{"compound": "cubic Rh₃Sn", "space_group": "Pm-3m", "method": "HSE06 hybrid DFT", "electronic density of states near the Fermi level (within about 0.2 eV) [states/eV per atom]": 0.540, "mean Fermi speed [10⁵ m/s]": 5.280, "shear modulus (VRH average) [GPa]": 79.31, "E_VRH [GPa]": 213.4, "elastic constant C11 [GPa]": 285.2, "elastic constant C12 [GPa]": 203.0}
{"compound": "cubic YTiInGa", "space_group": "F-43m", "system": "lattice parameters set to YScInGa values", "method": "SOGGA", "electronic density of states near the Fermi level (within about 0.2 eV) [states/eV per atom]": 1.152, "mean Fermi speed [10⁵ m/s]": 2.462, "spin polarisation near the Fermi level [%]": 50.09, "largest single-site spin moment (m_max) [μB]": 0.804}
{"compound": "In3Te4", "space_group": "R-3m", "system": "+0.5% biaxial strain in the (0001) plane", "method": "rVV10", "electronic density of states near the Fermi level (within about 0.2 eV) [states/eV per atom]": 0.285, "strain energy [meV atom⁻¹]": 0.294, "mean in-plane stress σ∥ (positive = tensile) [GPa]": 0.298}
{"compound": "monoclinic Ta₃Ge₅As", "space_group": "C2", "method": "r2SCAN+SOC", "electronic density of states near the Fermi level (within about 0.2 eV) [states/eV per atom]": 0.304}
{"compound": "hexagonal Ni₃In₂Ag", "space_group": "P6/mmm", "method": "AM05", "electronic density of states near the Fermi level (within about 0.2 eV) [states/eV per atom]": 0.780}
{"compound": "tetragonal LaCuSb₂", "space_group": "P4/nmm", "method": "DFT-LDA", "remark": "doubtful", "electronic density of states near the Fermi level (within about 0.2 eV) [states/eV per atom]": 0.283}
{"compound": "hexagonal ScAu₄Sn", "space_group": "P6/mmm", "method": "HSEsol", "remark": "doubtful: the k-mesh, or the interpolation on it, may be too coarse", "electronic density of states near the Fermi level (within about 0.2 eV) [states/eV per atom]": 0.347}
{"compound": "tetragonal WRu₂Ni", "space_group": "P4/mmm", "system": "-2% strain applied along the [001] axis", "method": "optB86b-vdW", "electronic density of states near the Fermi level (within about 0.2 eV) [states/eV per atom]": 0.605, "mean Fermi speed [10⁵ m/s]": 4.541, "strain energy [meV atom⁻¹]": 3.963, "applied uniaxial stress (σ > 0 for tension) [GPa]": -4.668}
{"compound": "cubic Hf₃ZrCN₃", "space_group": "Pm-3m", "method": "HSE06 hybrid DFT", "electronic density of states near the Fermi level (within about 0.2 eV) [states/eV per atom]": 0.215}
{"compound": "tetragonal ZrCoNiSi₂", "space_group": "I-4m2", "system": "-2% strain applied along the [001] axis", "method": "OFR2", "electronic density of states near the Fermi level (within about 0.2 eV) [states/eV per atom]": 0.477, "spin polarisation near the Fermi level [%]": 2.54, "largest single-site spin moment (m_max) [μB]": 0.719, "strain energy [meV atom⁻¹]": 3.258, "applied uniaxial stress (σ > 0 for tension) [GPa]": -4.367}
{"compound": "tetragonal BaZnGa₂Si", "space_group": "I-4m2", "method": "HSE06 hybrid DFT", "electronic density of states near the Fermi level (within about 0.2 eV) [states/eV per atom]": 0.234}
{"compound": "rhombohedral InGa₃AsSb₃", "space_group": "R3m", "system": "-4.5% (0001) biaxial strain, out-of-plane dimension fixed", "method": "DFT-LDA", "electronic density of states near the Fermi level (within about 0.2 eV) [states/eV per atom]": 0.094, "strain energy [meV atom⁻¹]": 52.53, "mean in-plane stress σ∥ (positive = tensile) [GPa]": -7.390}
{"compound": "hexagonal TiSeTe", "space_group": "P6₃mc", "method": "DFT-LDA", "electronic density of states near the Fermi level (within about 0.2 eV) [states/eV per atom]": 0.455}
{"compound": "LaPd2Ga", "space_group": "P63/mmc", "method": "r2SCAN+D3(BJ)-ATM", "electronic density of states near the Fermi level (within about 0.2 eV) [states/eV per atom]": 0.493}
{"compound": "CuSnSb", "space_group": "P3m1", "method": "SCAN+rVV10", "electronic density of states near the Fermi level (within about 0.2 eV) [states/eV per atom]": 0.396, "mean Fermi speed [10⁵ m/s]": 10.90}
{"compound": "tetragonal CaZnIn", "space_group": "I4/mmm", "method": "rMS-RPBEl", "electronic density of states near the Fermi level (within about 0.2 eV) [states/eV per atom]": 0.464}